DFT results

amorphous In-Ga-Zn oxide (In:Ga:Zn = 2:1:1), O atom (of a hydroxyl; neighbours Zn at 1.98 Å (which has 5 O), In at 2.06 Å (5 O); H at 0.985 Å; 0.98 Å from the defect) at interstitial H (charge +1; as a hydroxyl; nearest metals Zn at 2.5 Å, In at 2.5 Å, In at 2.6 Å, Ga at 2.7 Å and In at 3.1 Å), 1 eV broadening, energy scale calibrated to ZnO's measured peak
functional: LAK with a full core hole on r2SCAN geometries
remark: not checked against measurements; a learned potential made the glass
σ_abs at the only O K-edge peak: 1.23 Mb

low-density amorphous InGaZnO4 (5.53 g/cm³), O atom (neighbours Ga at 1.86 Å (which has 4 O), Zn at 1.94 Å (4 O), In at 2.32 Å (6 O), In at 2.40 Å (6 O)), defect-free, melt-quenched sample 4, broadened by 1 eV, energy scale aligned to the experimental peak of ZnO
functional: LAK with a full core hole on r2SCAN geometries
remark: not checked against measurements; a learned potential made the glass
X-ray absorption cross-section σ at O K-edge peak 1 of 3: 0.94 Mb
maximum cross-section σ_max of O K-edge absorption peak 2 of 3: 0.97 Mb
O K-edge absorption cross section at the 3rd of 3 peaks: 0.40 Mb

amorphous phase of In-Ga-Zn-O with 3:1:1 cation stoichiometry, O atom (neighbours Ga at 1.88 Å (which has 4 O), Zn at 2.17 Å (4 O), In at 2.20 Å (6 O), In at 2.23 Å (5 O); 2.69 Å from the defect) at an O vacancy (charge +2; the missing O was bonded to 3 In and 1 Ga; nearest metals Ga at 2.1 Å, In at 2.5 Å, In at 2.5 Å, In at 2.7 Å and In at 3.3 Å), spectral broadening 1 eV, measured ZnO peak used as the energy calibration standard
functional: r2SCAN with a full core hole
remark: not checked against measurements; a learned potential made the glass
X-ray absorption cross-section σ at O K-edge peak 1 of 3: 1.00 Mb
maximum cross-section σ_max of O K-edge absorption peak 2 of 3: 0.80 Mb
O K-edge absorption cross section at the 3rd of 3 peaks: 0.40 Mb

amorphous phase of In-Ga-Zn-O with 2:2:1 cation stoichiometry, O atom (neighbours Ga at 1.83 Å (which has 4 O), In at 2.24 Å (6 O), In at 2.24 Å (6 O)), defect-free, melt-quenched sample 2, broadened by 1 eV, energy scale aligned to the experimental peak of ZnO
functional: r2SCAN with half a core hole
remark: not checked against measurements; a learned potential made the glass
X-ray absorption cross-section σ at O K-edge peak 1 of 4: 1.18 Mb
maximum cross-section σ_max of O K-edge absorption peak 2 of 4: 1.16 Mb
O K-edge absorption cross section at the 3rd of 4 peaks: 0.97 Mb
O K-edge absorption cross section at the 4th of 4 peaks: 0.39 Mb

amorphous phase of In-Ga-Zn-O with 1:3:6 cation stoichiometry, O atom (neighbours Zn at 1.88 Å (which has 3 O), Ga at 1.97 Å (4 O), Zn at 2.04 Å (4 O), Zn at 2.07 Å (4 O); 2.38 Å from the defect) at an O vacancy (charge +2; the missing O was bonded to 1 Ga and 3 Zn; nearest metals Ga at 2.1 Å, Zn at 2.4 Å, Zn at 2.4 Å, Zn at 2.6 Å and Zn at 2.9 Å), spectral broadening 1 eV, measured ZnO peak used as the energy calibration standard
functional: r2SCAN with half a core hole
remark: not checked against measurements; a learned potential made the glass; includes a lasting rearrangement of the glass
X-ray absorption cross-section σ at O K-edge peak 1 of 2: 0.98 Mb
maximum cross-section σ_max of O K-edge absorption peak 2 of 2: 1.30 Mb

amorphous phase of In-Ga-Zn-O with 4:2:3 cation stoichiometry, O atom (neighbours Zn at 2.02 Å (which has 4 O), Zn at 2.05 Å (4 O), Zn at 2.11 Å (4 O), In at 2.13 Å (5 O); 2.62 Å from the defect) at an O vacancy (charge 0; the missing O was bonded to 2 In, 1 Ga and 1 Zn; nearest metals In at 1.7 Å, Zn at 1.9 Å, In at 2.5 Å, Ga at 2.6 Å and Zn at 3.5 Å), spectral broadening 1 eV, measured ZnO peak used as the energy calibration standard
functional: r2SCAN with half a core hole
remark: not checked against measurements; a learned potential made the glass; it may ionize in a larger cell
X-ray absorption cross-section σ at O K-edge peak 1 of 2: 1.17 Mb
maximum cross-section σ_max of O K-edge absorption peak 2 of 2: 0.89 Mb

amorphous phase of In-Ga-Zn-O with 5:1:6 cation stoichiometry, O atom (neighbours Zn at 1.94 Å (which has 4 O), In at 2.16 Å (6 O), In at 2.20 Å (5 O)), defect-free, melt-quenched sample 1, broadened by 1 eV, energy scale aligned to the experimental peak of ZnO
functional: r2SCAN with a full core hole
remark: not checked against measurements; a learned potential made the glass
X-ray absorption cross-section σ at O K-edge peak 1 of 4: 0.98 Mb
maximum cross-section σ_max of O K-edge absorption peak 2 of 4: 0.60 Mb
O K-edge absorption cross section at the 3rd of 4 peaks: 0.64 Mb
O K-edge absorption cross section at the 4th of 4 peaks: 0.46 Mb

amorphous phase of In-Ga-Zn-O with 1:2:1 cation stoichiometry, O atom (of a hydroxyl; neighbours Zn at 2.02 Å (which has 5 O), Zn at 2.19 Å (4 O), In at 2.21 Å (5 O); H at 0.978 Å; 0.98 Å from the defect) at interstitial H (charge +1; as a hydroxyl; nearest metals Zn at 2.3 Å, Ga at 2.5 Å, In at 2.7 Å, Zn at 2.8 Å and Ga at 3.0 Å), spectral broadening 1 eV, measured ZnO peak used as the energy calibration standard
functional: r2SCAN with a full core hole
remark: not checked against measurements; a learned potential made the glass; includes a lasting rearrangement of the glass
X-ray absorption cross-section σ at O K-edge peak 1 of 2: 1.25 Mb
maximum cross-section σ_max of O K-edge absorption peak 2 of 2: 0.47 Mb

amorphous ternary oxide containing indium and zinc in a mole ratio of 1 to 3, O atom (neighbours Zn at 1.95 Å (which has 4 O), Zn at 2.13 Å (4 O), In at 2.18 Å (5 O), In at 2.30 Å (6 O); 2.21 Å from the defect) at an O vacancy (charge +2; the missing O was bonded to 1 In and 4 Zn; nearest metals Zn at 2.0 Å, Zn at 2.0 Å, In at 2.3 Å, Zn at 2.8 Å and Zn at 2.9 Å), spectral broadening 1 eV, measured ZnO peak used as the energy calibration standard
functional: LAK with a full core hole on r2SCAN geometries
remark: not checked against measurements; a learned potential made the glass
X-ray absorption cross-section σ at O K-edge peak 1 of 3: 1.20 Mb
maximum cross-section σ_max of O K-edge absorption peak 2 of 3: 0.80 Mb
O K-edge absorption cross section at the 3rd of 3 peaks: 0.40 Mb

amorphous phase of In-Ga-Zn-O with 1:1:4 cation stoichiometry, O atom (neighbours Zn at 1.91 Å (which has 4 O), Zn at 1.99 Å (4 O), Zn at 2.06 Å (4 O), In at 2.17 Å (6 O)), defect-free, melt-quenched sample 2, broadened by 1 eV, energy scale aligned to the experimental peak of ZnO
functional: r2SCAN with a full core hole
remark: not checked against measurements; a learned potential made the glass
X-ray absorption cross-section σ at O K-edge peak 1 of 3: 1.32 Mb
maximum cross-section σ_max of O K-edge absorption peak 2 of 3: 0.89 Mb
O K-edge absorption cross section at the 3rd of 3 peaks: 0.55 Mb

amorphous phase of In-Ga-Zn-O with 4:1:1 cation stoichiometry, O atom (neighbours Zn at 2.01 Å (which has 4 O), In at 2.16 Å (6 O), In at 2.17 Å (7 O), In at 2.44 Å (6 O)), defect-free, melt-quenched sample 4, broadened by 1 eV, energy scale aligned to the experimental peak of ZnO
functional: r2SCAN with a full core hole
remark: not checked against measurements; a learned potential made the glass
X-ray absorption cross-section σ at O K-edge peak 1 of 3: 1.15 Mb
maximum cross-section σ_max of O K-edge absorption peak 2 of 3: 0.77 Mb
O K-edge absorption cross section at the 3rd of 3 peaks: 0.47 Mb

amorphous-phase In2O3, O atom (neighbours In at 2.10 Å (which has 5 O), In at 2.21 Å (6 O), In at 2.21 Å (6 O); 2.48 Å from the defect) at an O vacancy (charge +2; the missing O was bonded to 3 In; nearest metals In at 2.5 Å, In at 2.7 Å, In at 2.8 Å, In at 2.9 Å and In at 3.6 Å), spectral broadening 1 eV, measured ZnO peak used as the energy calibration standard
functional: r2SCAN with a full core hole
remark: not checked against measurements; a learned potential made the glass
X-ray absorption cross-section σ at O K-edge peak 1 of 3: 0.92 Mb
maximum cross-section σ_max of O K-edge absorption peak 2 of 3: 0.78 Mb
O K-edge absorption cross section at the 3rd of 3 peaks: 0.41 Mb